Simulation summary

HSE06 + spin-orbit coupling predicts that hole carriers in ordered Hf0.5Ti0.5S2 (space group P2/m) has a maximum S²σ/τ at room temperature of 15 ×10¹⁰ W/(m K² s), a maximum S²σ/τ at 600 K of 38 ×10¹⁰ W/(m K² s) and a maximum S²σ/τ at 900 K of 67 ×10¹⁰ W/(m K² s).

r2SCAN+rVV10 predicts that KFeSe2 (space group C2/c) (temp. 300 K) has a cubic anharmonicity of the forces at classical thermal amplitudes as a percentage of the harmonic term of 23, a four-phonon scattering as a percentage of all scattering of heat-carrying phonons of 18 and a percent of lattice heat conduction due to interband phonon tunneling of 9.

DFT (r2SCAN) gives farringtonite Mg3(PO4)2 (temp. 600 K) a cubic anharmonicity of the forces at classical thermal amplitudes as a percentage of the harmonic term of 18, a four-phonon scattering as a percentage of all scattering of heat-carrying phonons of 14 and a percent of lattice heat conduction due to interband phonon tunneling of 17.

DFT (r2SCAN) gives ordered SrZr0.2Ti0.8O3 (space group R-3m) (remark: has imaginary modes; without LO-TO splitting) a highest Γ-point phonon frequency of 870 cm⁻¹.

DFT (r2SCAN) predicts that SrGaPO (space group P63mc) has an energy above the hull (EAH) of 0.0 meV per atom, an atomization energy per atom of 4.53 eV/atom and a mass per unit volume of 4.33 g/cm^3.

r2SCAN+U and HSE06 predicts that CoHfF6 (space group R-3) has a clamped-ion dielectric permittivity ε(∞) of 2.13, an ionic dielectric constant ε_ion of 3.76, a refraction index of 1.46, a birefringence Δn of 0.004, a normal-incidence reflectivity from ε_∞ of 0.035 and a high-frequency polarizability α_∞ of 7.75 Å³ per formula unit.

r2SCAN+U predicts that Ba2CoTeO6 (space group Fm-3m) (at 300 K) has a cubic anharmonicity of the forces at classical thermal amplitudes as a percentage of the harmonic term of 18, a four-phonon scattering as a percentage of all scattering of heat-carrying phonons of 10 and a percent of lattice heat conduction due to interband phonon tunneling of 4.

r2SCAN+rVV10 gives OsOCl2 (space group Immm) an energy above the hull (EAH) of 0.0 meV per atom, an atomization energy per atom of 4.40 eV/atom, a mass per unit volume of 6.32 g/cm^3 and an E_coh (SOC) of 4.30 eV/atom.

DFT (r2SCAN) gives Bi2MgTiO6 (space group P1) a largest thickness-shear coupling k² of 36.2 %, a maximum effective transverse piezoelectric coefficient e_31,f of 3.12 C m⁻² and a highest piezoelectric harvester figure of merit of 23.6 GPa.

DFT (r2SCAN) predicts that Zr(C2O4)(OH)2 (space group C2/c) has a position of the strongest infrared absorption band of 1662 cm⁻¹, an integrated IR intensity (strongest peak) of 3023 km/mol, a total IR intensity of 10081 km/mol and a maximum polar-mode LO frequency ω_LO of 3598 cm⁻¹.

r2SCAN+U predicts that MnHfSnO6 (space group P4_2nm) (temp. 600 K) has a median mean free path of heat carriers of 29 nm, a median speed of heat-carrying phonons of 3.2 km/s and a median τ of heat-carrying phonons of 8.1 ps.

r2SCAN+U predicts that LaMn2O5 (space group Pbam) (at 600 K) has a cubic anharmonicity of the forces at classical thermal amplitudes as a percentage of the harmonic term of 20, a four-phonon scattering as a percentage of all scattering of heat-carrying phonons of 5 and a percent of lattice heat conduction due to interband phonon tunneling of 10.